Simulation summary

HfZrTi<sub>2</sub>O<sub>8</sub> [P1, triclinic]
functional: r²SCAN
remark: doubtful: it includes the strain energy of another functional's geometry
ZrTiO<sub>4</sub>–HfTiO<sub>4</sub> mixing energy (Pc endmembers as reference): 0.245 meV/atom